Within GGA-PBEsol, HfSn2GeO8 (space group Cmm2) is found to have a direction-averaged hole mass m_h (harmonic mean) of 1.603 m₀, a Hill-averaged shear modulus G_H of 100.3 GPa, a Young's modulus E in the Hill approximation of 259.1 GPa, a Poisson's ratio (Voigt–Reuss–Hill average) of 0.291 and a polycrystalline longitudinal elastic wave velocity v_l of 6.795 km/s.